crystal; symmetry; theory; theoretical largest energy gap near the Fermi level [eV]; theoretical HOMO-LUMO energy gap ΔE_HL [eV]; measured
CdAs₂; I4₁22; MS2; 0.512; 0.512; band gap = 1.0 eV (298 K)